Simulation summary

Formula, Symmetry, Functional, Result
ZrNiRuAl, F-43m, r2SCAN, magnetization 0.13 T; spin polarisation at the Fermi level -7 %
sodium thallium iridium oxide (Na2Tl2IrO6), "C2/m, no. 12", r2SCAN, magnetization 0.075 T; spin polarisation at the Fermi level -100 %
Fe-Co-Ni compound Fe6CoNi, "R-3m, no. 166", r2SCAN, magnetization 2.41 T; spin polarisation at the Fermi level 13 %
yttrium magnesium carbide (Y3MgC), "Pm-3m, no. 221", r2SCAN, magnetization 0.10 T; spin polarisation at the Fermi level -55 %
strontium manganese plutonium oxide (SrMnPuO6), "P-31c, no. 163", r2SCAN, magnetization 0.45 T
rubidium magnesium neptunium oxide (Rb2MgNp3O12), "R-3m, no. 166", r2SCAN, magnetization 0.037 T
Ni5RhZn4, P4/mmm, r2SCAN, magnetization 0.19 T; spin polarisation at the Fermi level -19 %
Sr-Ni-Zn compound Sr8NiZn2, "C2/m, no. 12", r²SCAN+rVV10, magnetization 0.006 T; spin polarisation at the Fermi level -19 %
C16H28MnN10O10, "P-1, no. 2", r²SCAN+rVV10, magnetization 0.10 T
La-Ni-Pt-Sn compound La2NiPt4Sn3, "P-4m2, no. 115", r2SCAN, magnetization 0.013 T; spin polarisation at the Fermi level -15 %
F5K3NpO2, "I41/amd, no. 141", r2SCAN, magnetization 0.061 T
yttrium scandium antimonide (Y2ScSb2), "P4/mbm, no. 127", r²SCAN+rVV10, magnetization 0.080 T; spin polarisation at the Fermi level 67 %
yttrium iridium selenide (Y7IrSe5), "Cmc21, no. 36", r²SCAN+rVV10, magnetization 0.015 T; spin polarisation at the Fermi level 2 %
Sc5IrIn4, P4/mmm, r2SCAN, magnetization 0.027 T; spin polarisation at the Fermi level 9 %
La-Au-In compound La5Au2In, "I4/mcm, no. 140", r2SCAN, magnetization 0.051 T; spin polarisation at the Fermi level 6 %
CuCoBr4, I-4, r²SCAN+U+rVV10, magnetization 0.14 T
CuTi4Se8, F-43m, r2SCAN, magnetization 0.027 T; spin polarisation at the Fermi level 53 %
Fr2KYbCl6, Fm-3m, r²SCAN+rVV10, magnetization 0.035 T
La-Mg-Zn compound La2MgZn2, "Cmmm, no. 65", r2SCAN, magnetization 0.096 T; spin polarisation at the Fermi level 15 %
BrCe3S8Si2, "C2/c, no. 15", r2SCAN, magnetization 0.035 T
Fr5O2PdSe, "P4/mmm, no. 123", r²SCAN+rVV10, magnetization 0.034 T; spin polarisation at the Fermi level -100 %
ruthenium manganese silicide (Ru2MnSi), "P4/mmm, no. 123", r2SCAN, magnetization 0.70 T; spin polarisation at the Fermi level 67 %
RhPd14Sb, Amm2, r2SCAN, magnetization 0.21 T; spin polarisation at the Fermi level -52 %
sodium silver copper chloride (NaAg2CuCl5), "Cmc21, no. 36", r²SCAN+U+rVV10, magnetization 0.056 T; spin polarisation at the Fermi level -84 %
Ti-Ni-Ga compound Ti2NiGa, "P4/mmm, no. 123", r2SCAN, magnetization 0.033 T; spin polarisation at the Fermi level 5 %
Hf-Cr-Bi compound Hf6CrBi2, "P-62m, no. 189", r2SCAN, magnetization 0.15 T; spin polarisation at the Fermi level 19 %
Na2NiSi4O10, P-1, r²SCAN+U, magnetization 0.11 T
rubidium uranium neptunium sulfide (Rb3U2NpS6), "C2/m, no. 12", r²SCAN+rVV10, magnetization 0.34 T; spin polarisation at the Fermi level 100 %
V6SnGe, Pm-3, r2SCAN, magnetization 0.087 T; spin polarisation at the Fermi level -26 %
CuC4N10H10Br2, P-1, r²SCAN+rVV10, magnetization 0.041 T
tetragonal iron disilicide, -, r2SCAN, magnetization 0.048 T; spin polarisation at the Fermi level 73 %
V-Co compound V8Co, "I4/mmm, no. 139", r2SCAN, magnetization 0.050 T; spin polarisation at the Fermi level -14 %